1. MgPd4Te (magnesium palladium telluride) (Amm2, orthorhombic): r2SCAN cell volume per atom 16.4 Å3/atom
2. C6H4N2O7U (C2, monoclinic): r²SCAN+rVV10 cell volume per atom 12.6 Å3/atom
3. LiSbPo2 (C2/c): r²SCAN+rVV10 cell volume per atom 30.8 Å3/atom
4. Th2OsPt3Si4 (thorium osmium platinum silicide) (P-4m2, tetragonal): r2SCAN cell volume per atom 17.6 Å3/atom
5. Rb8Au3O2 (rubidium gold oxide) (P-1, triclinic): r2SCAN cell volume per atom 33.6 Å3/atom
6. CdMnSnS4 (cadmium manganese tin sulfide) (Imma, orthorhombic): r2SCAN cell volume per atom 22.2 Å3/atom
7. Mg-Pd-Au compound Mg2Pd2Au3 (C2/m, monoclinic): r2SCAN cell volume per atom 16.5 Å3/atom
8. Zr-Fe-Al compound ZrFe4Al (F-43m, cubic): r2SCAN cell volume per atom 13.6 Å3/atom
9. SrCPH6I3 (Pm, monoclinic): r2SCAN cell volume per atom 23.1 Å3/atom
10. Fe-Ni-Ga compound Fe4NiGa2 (R-3m, rhombohedral): r2SCAN cell volume per atom 12.1 Å3/atom
11. Ta-Mn-Co compound Ta4MnCo (I422, tetragonal): r2SCAN cell volume per atom 15.8 Å3/atom
12. Cu2NiMn3(PO4)6 (P1, triclinic): r²SCAN+U cell volume per atom 11.4 Å3/atom
13. Nb-Ga compound NbGa2 (Pnma, orthorhombic): r2SCAN cell volume per atom 16.1 Å3/atom
14. SrMgGaGe2 (I-4m2): r2SCAN cell volume per atom 22.4 Å3/atom
15. Mn-Ni-Rh compound MnNiRh2 (P4/mmm, tetragonal): r2SCAN cell volume per atom 12.9 Å3/atom
16. Dy2SiAt2 (R-3m, rhombohedral): r²SCAN+rVV10 cell volume per atom 33.4 Å3/atom
17. Ti-V-Cu compound TiV2Cu (P4mm, tetragonal): r2SCAN cell volume per atom 14.1 Å3/atom
18. NaAuSiH6 (P1, triclinic): r²SCAN+rVV10 cell volume per atom 14.2 Å3/atom
19. C12H10Br3N2Sb (P-1, triclinic): r²SCAN+rVV10 cell volume per atom 12.8 Å3/atom
20. Tl3Nd2SmSe6 (thallium neodymium samarium selenide) (C2/m, monoclinic): r²SCAN+rVV10 cell volume per atom 30.1 Å3/atom
21. Sr-Ir-In compound Sr3Ir2In3 (C2/m, monoclinic): r2SCAN cell volume per atom 28.4 Å3/atom
22. Rh-Zn compound RhZn7 (Fm-3m, cubic): r2SCAN cell volume per atom 13.7 Å3/atom
23. TlBaO2Br (Cmcm, orthorhombic): r2SCAN cell volume per atom 22.2 Å3/atom
24. CsAg2AtCl2 (P21/m): r²SCAN+rVV10 cell volume per atom 31.8 Å3/atom